First-principles data

Task: estimate the transition-state theory on r2SCAN+rVV10 result for the reaction MoOCl4 → MoOCl3* + Cl* at a full inhibitor layer of aniline (bound by aniline → C6H6N* + ½ H2; 4.5 per nm²), less one molecule per cell, on clean TiN (100) facet (1.78 nm² surface unit cell, gas-phase pressure of 10 Pa) (remark: not checked against measurements; the product can fall back, so it assumes a further step that takes 1 s; with estimated vibrations).
Answer: log10 of the net rate per site in s⁻¹ at 250 °C, ignoring competing reactions -4.7, log10 of the net rate per site in s⁻¹ at 400 °C, ignoring competing reactions -3.5 and log10 of the net rate per site in s⁻¹ at 550 °C, ignoring competing reactions -2.8